* Cs2SnF6 (P-3m1): r²SCAN+rVV10 shear modulus G 15 GPa, Young's modulus (Y) 38 GPa
* Cu2MnSnSe4 (I-4): DFT-r2SCAN shear modulus G 22 GPa, Young's modulus (Y) 59 GPa
* LaPtAu (Imm2, #44): r²SCAN+rVV10 shear modulus G 16.5 GPa, Young's modulus (Y) 46.8 GPa
* BaBe4O5 (Cmcm): DFT-r2SCAN shear modulus G 100 GPa, Young's modulus (Y) 243 GPa
* CeTh7 (Fm-3m, #225): DFT-r2SCAN shear modulus G 37.3 GPa, Young's modulus (Y) 89 GPa
* Y3Pt2AgIn3 (P-62m): DFT-r2SCAN shear modulus G 44 GPa, Young's modulus (Y) 115 GPa
* Pt2HfAl (P63/mmc): DFT-r2SCAN shear modulus G 80.8 GPa, Young's modulus (Y) 214 GPa
* TiCrNi3Si (R3m, #160): DFT-r2SCAN shear modulus G 122 GPa, Young's modulus (Y) 302 GPa
* MgIn2S4 (Imma, #74): DFT-r2SCAN shear modulus G 29 GPa, Young's modulus (Y) 78 GPa
* Ni6Si2B (P-62m, #189): DFT-PBE shear modulus G 77 GPa, Young's modulus (Y) 206 GPa
* BaSrRu4As4 (P4/mmm, #123): DFT-r2SCAN shear modulus G 42 GPa, Young's modulus (Y) 109 GPa
* ZrSn2O6 (P42/mnm): r²SCAN+rVV10 shear modulus G 97 GPa, Young's modulus (Y) 252 GPa
* LaIrGe (I41md): DFT-r2SCAN shear modulus G 27.9 GPa, Young's modulus (Y) 77 GPa
* GdCo3B2 (P6/mmm): DFT-r2SCAN shear modulus G 136.7 GPa, Young's modulus (Y) 337 GPa
* LuReB4 (Cmmm, #65): DFT-r2SCAN shear modulus G 200.5 GPa, Young's modulus (Y) 473 GPa
* MnFeO3(OH) (Pmn21, #31): r²SCAN+U shear modulus G 114 GPa, Young's modulus (Y) 282 GPa
* CsRb2TlSe2 (P21/m, #11): r²SCAN+rVV10 shear modulus G 6 GPa, Young's modulus (Y) 17 GPa
* YCu2Be3 (P6/mmm, #191): DFT-r2SCAN shear modulus G 63.7 GPa, Young's modulus (Y) 161 GPa
* ScTiBN (Cmcm, #63): DFT-r2SCAN shear modulus G 173 GPa, Young's modulus (Y) 407 GPa
* Li3CaF5 (Immm, #71): DFT-r2SCAN shear modulus G 32 GPa, Young's modulus (Y) 85 GPa
* GdGaAl (Imm2, #44): DFT-r2SCAN shear modulus G 44 GPa, Young's modulus (Y) 110 GPa
* Lu2MgSe4 (I-4m2, #119): r²SCAN+rVV10 shear modulus G 42.2 GPa, Young's modulus (Y) 104 GPa
* Rb2SiF6 (Fm-3m, #225): r²SCAN+rVV10 shear modulus G 10 GPa, Young's modulus (Y) 27 GPa
* Ti2Os4GaAs (P4/mmm, #123): DFT-r2SCAN shear modulus G 115 GPa, Young's modulus (Y) 302 GPa